Calculated properties

## pristine (001) facet of C54-type TiSi₂, surface Ti atom (bonded to 7 Si, and to Cl of the adsorbate; 0.1 Å above the adsorbate-free surface's top heavy atom) beside reacted AlMe2Cl (inserted into a surface bond), coverage 0.64 per nm²
RPBE ΔSCF on r2SCAN+rVV10 geometries results
remark: its lab check passed, but had no case like this; the thin slab distorts; the surface is metastable, as it has a lower form; other products may be lower
Ti 2p3/2 core-level shift with respect to the substrate line: 0.63 eV

## bare TiN(100), surface Ti atom (bonded to 5 N, and to F of the adsorbate; 0.1 Å below the adsorbate-free surface's top heavy atom; one of 2 alike) beside intact adsorbed hexafluorobutadiene, coverage 0.86 per nm²
PBEsol ΔSCF on r2SCAN+rVV10 geometries results
remark: its lab check passed, but had no case like this; partly dissociated, with a bond stretched by over 18%; at best metastable, as a reacted form is lower
Ti 2p3/2 core-level shift with respect to the substrate line: 0.26 eV

## bare TiO₂ anatase (101) surface, surface Ti atom (bonded to 5 O, and to Cl of the adsorbate; 0.8 Å below the adsorbate-free surface's top heavy atom) beside the adsorbed product of the step MoO2Cl2 → MoO2Cl* + Cl*, coverage 0.86 per nm²
HSE06 ΔSCF on r2SCAN+rVV10 geometries results
remark: its lab check passed, but had no case like this; the product may have lower forms; less sure for a transition metal in a compound
Ti 2p3/2 core-level shift with respect to the substrate line: -0.24 eV

## α-cristobalite SiO₂(101) surface with 4.9 single silanol groups per nm², Ti atom (bonded to 4 O, and to O of the surface) of intact adsorbed Ti(OEt)4, coverage 0.61 per nm²
PBEsol ΔSCF on r2SCAN+rVV10 geometries results
remark: not checked against measurements; less sure for a transition metal in a compound
core-level Ti 2p3/2 binding-energy shift (relative to Ti bonded to 4 O in gaseous Ti(OEt)4): 0.12 eV